Q: What does r2SCAN ΔSCF give for a Ga atom (with a share of the trapped electrons; neighbours O at 1.92, 1.93 and 1.96 Å; nearest metal Zn at 2.49 Å; 1.6 Å from the defect) at an O vacancy holding one H (charge -1; as H on metal; the missing O was bonded to 2 Ga and 1 Zn; nearest metals Ga at 1.6 Å, Zn at 1.6 Å, Ga at 1.9 Å, Zn at 3.6 Å and Ga at 3.8 Å) in non-crystalline InGaZnO4 (remark: not checked against measurements; a learned potential made the glass; metals trap two of the electrons, and in HSE06 such forms are almost never as stable as charge +1; includes a lasting rearrangement of the glass; without the cell's charged background, about 0.2 eV higher per unit of positive charge)?
A: The Ga 2p core-level shift (CLS) from the mean Ga binding energy in the pristine film is -0.44 eV.

Task: estimate the HSE06 ΔSCF on r2SCAN geometries result for a Ga atom (neighbours O at 1.85, 1.88 and 1.93 Å; H at 1.64 Å; nearest metal Ga at 3.06 Å; 1.64 Å from the defect) at an O vacancy holding one H (charge +1; as H on metal; the missing O was bonded to 2 Ga and 1 Zn; nearest metals Ga at 1.9 Å, Ga at 2.0 Å, Ga at 3.2 Å, Ga at 3.3 Å and Zn at 3.5 Å) in amorphous gallium-zinc oxide (5:1 Ga:Zn) (remark: not checked against measurements; a learned potential made the glass; without the cell's charged background, about 0.2 eV higher per unit of positive charge).
Answer: Ga 2p core-level shift (CLS) from the mean Ga binding energy in the pristine film 0.05 eV

Q: What does PBEsol ΔSCF on HSE06 geometries give for a Ga atom (bonded to 3 N at 1.93 to 1.95 Å; 1.9 Å from the defect's centre; 5.9 Å into the GaN from the interface at the Ga face (0001) of GaN) at an N vacancy (charge +1; 5.9 Å into the GaN from the interface at the N face (000-1) of GaN) in a stack of GaN/SiO2 heterostructure formed on the polar surfaces of GaN (remark: atoms' shifts narrowly missed their lab check; one small model of the interface)?
A: The Ga 2p BE shift (reference: mean line position inside defect-free GaN) is 0.54 eV, the Ga 2p binding energy shift due to initial-state effects, relative to the line averaged over the GaN interior before the defect is introduced is 0.95 eV and the Ga 2p CLS, final-state term (zero at the mean line inside defect-free GaN) is -0.41 eV.

Task: estimate the LAK ΔSCF on r2SCAN geometries result for a Ga atom (neighbours O at 1.89, 1.91, 2.03 and 2.06 Å; H at 1.52 Å; nearest metal Ga at 2.84 Å; 1.52 Å from the defect) at an O vacancy holding one H (charge -1; as H on metal; the missing O was bonded to 3 Ga; nearest metals Ga at 1.6 Å, Ga at 1.6 Å, Ga at 2.1 Å, Ga at 3.3 Å and Ga at 3.4 Å) in amorphous Ga2O3 (remark: not checked against measurements; a learned potential made the glass; metals trap two of the electrons, and in HSE06 such forms are almost never as stable as charge +1; without the cell's charged background, about 0.2 eV higher per unit of positive charge).
Answer: Ga 2p core-level shift (CLS) from the mean Ga binding energy in the pristine film -0.32 eV

Q: What does r2SCAN ΔSCF on HSE06 geometries give for a Ga atom (bonded to 3 O at 1.87 to 1.94 Å and 1 In at 2.70 Å; 1.7 Å from the defect's centre; 6.8 Å into the amorphous InGaZnO4 from the interface) at an O vacancy (charge 0; 5.2 Å into the amorphous InGaZnO4 from the interface) in a stack of amorphous HfO2 film on amorphous InGaZnO4 (remark: atoms' shifts narrowly missed their lab check; one small model of the interface)?
A: The Ga 2p BE shift vs. the same atom without the defect is -0.48 eV.

Task: estimate the LAK ΔSCF on r2SCAN geometries result for a Ga atom (with a share of the trapped electrons; neighbours O at 1.88, 1.89 and 1.92 Å; nearest metal Ga at 2.41 Å; 4.38 Å from the defect) at interstitial H (charge -1; as a hydroxyl; nearest metals Ga at 2.5 Å, Ga at 2.5 Å, Zn at 2.9 Å, Ga at 3.0 Å and Ga at 3.2 Å) in amorphous Ga-Zn oxide (Ga:Zn = 2:1) (remark: not checked against measurements; a learned potential made the glass; metals trap two of the electrons, and in HSE06 such forms are almost never as stable as charge +1; includes a lasting rearrangement of the glass; without the cell's charged background, about 0.2 eV higher per unit of positive charge).
Answer: Ga 2p core-level shift (CLS) from the mean Ga binding energy in the pristine film -0.81 eV

Task: estimate the r2SCAN ΔSCF result for the Vac_In-Ga_In complex in cubic indium oxide (charge -3, on the In site with 6 O at 2.18 Å and the In site with 6 O at 2.13 to 2.23 Å, atom: Ga with 6 O at 1.87 to 2.21 Å, part of the defect) (remark: such values missed their lab check, which had only other elements).
Answer: Ga 2p binding energy minus that of gallium substituting for indium in charge state 0 -0.92 eV, Ga 2p initial-state CLS vs. Ga_In (q = 0) -0.91 eV and core-hole screening contribution to the Ga 2p binding-energy shift with respect to substitutional Ga_In with charge 0 -0.01 eV

Q: What does LAK ΔSCF on r2SCAN geometries give for a Ga atom (neighbours O at 1.85, 1.87 and 1.88 Å; H at 1.54 Å; nearest metal Ga at 3.00 Å; 1.54 Å from the defect) at an O vacancy holding one H (charge -1; as H on metal; the missing O was bonded to 2 In and 1 Ga; nearest metals In at 1.8 Å, In at 2.1 Å, Ga at 2.1 Å, In at 3.7 Å and Ga at 3.7 Å) in amorphous indium-gallium oxide (1:1 In:Ga) (remark: not checked against measurements; a learned potential made the glass; metals trap two of the electrons, and in HSE06 such forms are almost never as stable as charge +1; without the cell's charged background, about 0.2 eV higher per unit of positive charge)?
A: The Ga 2p core-level shift (CLS) from the mean Ga binding energy in the pristine film is -0.39 eV.

Task: estimate the LAK ΔSCF on r2SCAN geometries result for a Ga atom (with a share of the trapped electrons; neighbours O at 1.89, 1.91 and 1.96 Å; nearest metal Zn at 2.38 Å; 5.68 Å from the defect) at interstitial H (charge -1; as a hydroxyl; nearest metals Zn at 2.4 Å, Ga at 2.5 Å, Zn at 2.5 Å, Zn at 2.5 Å and Ga at 3.0 Å) in amorphous Ga-Zn oxide (Ga:Zn = 1:2) (remark: not checked against measurements; a learned potential made the glass; metals trap two of the electrons, and in HSE06 such forms are almost never as stable as charge +1; without the cell's charged background, about 0.2 eV higher per unit of positive charge).
Answer: Ga 2p core-level shift (CLS) from the mean Ga binding energy in the pristine film -1.04 eV

Task: estimate the r2SCAN ΔSCF result for As on N's site next to F on N's site in wurtzite GaN (space group P63mc) (charge +2, atom: Ga with 2 N at 1.87 Å, 1 As at 2.23 Å and 1 F at 2.28 Å, 2.2 Å from the defect) (remark: such values missed their lab check, which had only other elements).
Answer: Ga 2p core-level shift (CLS) referenced to the ideal bulk crystal 1.43 eV, initial-state contribution to the Ga 2p core-level shift relative to the perfect crystal 1.68 eV and core-hole screening component of the gallium 2p XPS chemical shift vs. the defect-free crystal -0.25 eV

Task: estimate the r2SCAN ΔSCF result for a Ga atom (with a share of the trapped electrons; neighbours O at 1.88, 1.92 and 2.02 Å; nearest metal Ga at 2.48 Å; 2.39 Å from the defect) at interstitial H (charge -1; as a hydroxyl; nearest metals Ga at 2.4 Å, Ga at 2.4 Å, In at 2.5 Å, In at 2.6 Å and Ga at 3.0 Å) in amorphous In-Ga oxide (In:Ga = 1:5) (remark: not checked against measurements; a learned potential made the glass; metals trap two of the electrons, and in HSE06 such forms are almost never as stable as charge +1; without the cell's charged background, about 0.2 eV higher per unit of positive charge).
Answer: Ga 2p core-level shift (CLS) from the mean Ga binding energy in the pristine film -0.53 eV

Task: estimate the r2SCAN ΔSCF result for a Ga atom (neighbours O at 1.88, 1.95, 1.96 and 2.17 Å; H at 1.58 Å; nearest metal Ga at 3.06 Å; 1.58 Å from the defect) at an O vacancy holding one H (charge +1; as H on metal; the missing O was bonded to 1 In and 2 Ga; nearest metals Ga at 1.9 Å, In at 2.5 Å, Ga at 2.9 Å, Ga at 2.9 Å and Ga at 3.3 Å) in non-crystalline In–Ga–Zn oxide with [In]:[Ga]:[Zn] = 1:4:1 (remark: not checked against measurements; a learned potential made the glass; without the cell's charged background, about 0.2 eV higher per unit of positive charge).
Answer: Ga 2p core-level shift (CLS) from the mean Ga binding energy in the pristine film -0.29 eV

Task: estimate the HSE06 ΔSCF on r2SCAN geometries result for a Ga atom (neighbours O at 1.85, 1.87 and 1.89 Å; H at 1.56 Å; nearest metal In at 2.83 Å; 1.56 Å from the defect) at an O vacancy holding one H (charge -1; as H on metal; the missing O was bonded to 1 Ga and 3 Zn; nearest metals Ga at 1.7 Å, Zn at 2.0 Å, Zn at 2.5 Å, Zn at 2.6 Å and Zn at 3.3 Å) in amorphous In-Ga-Zn oxide (In:Ga:Zn = 1:1:4) (remark: not checked against measurements; a learned potential made the glass; it may ionize in a larger cell; metals trap two of the electrons, and in HSE06 such forms are almost never as stable as charge +1; includes a lasting rearrangement of the glass; without the cell's charged background, about 0.2 eV higher per unit of positive charge).
Answer: Ga 2p core-level shift (CLS) from the mean Ga binding energy in the pristine film 0.24 eV

Q: What does HSE06 ΔSCF on r2SCAN geometries give for a Ga atom (neighbours O at 1.83, 1.85, 1.85 and 1.86 Å; nearest metal In at 3.04 Å) in non-crystalline In–Ga–Zn oxide with [In]:[Ga]:[Zn] = 2:2:1 (defect-free, quenched sample 8) (remark: not checked against measurements; a learned potential made the glass)?
A: The Ga 2p core-level shift (CLS) from the mean Ga binding energy in the pristine film is 0.06 eV.

Task: estimate the PBEsol ΔSCF on r2SCAN geometries result for the Vac_O-Ga_Hf complex in HfZrO4 (HZO) (space group No. 7) (polar orthorhombic phase, Hf and Zr in alternate (001) planes, charge +1, on the O site with 2 Hf at 2.04 to 2.14 Å and 1 Zr at 2.17 Å, atom: Ga with 6 O at 1.89 to 2.46 Å, part of the defect) (remark: such values missed their lab check, which had only other elements).
Answer: Ga 2p binding energy minus that of gallium substituting for hafnium in charge state -1 0.29 eV

Task: estimate the LAK ΔSCF on r2SCAN geometries result for a Ga atom (neighbours O at 1.83, 1.92, 1.93, 1.98 and 2.17 Å; nearest metal In at 3.09 Å) in non-crystalline In–Ga–Zn oxide with [In]:[Ga]:[Zn] = 3:1:2 (defect-free, quenched sample 4) (remark: not checked against measurements; a learned potential made the glass).
Answer: Ga 2p core-level shift (CLS) from the mean Ga binding energy in the pristine film 0.03 eV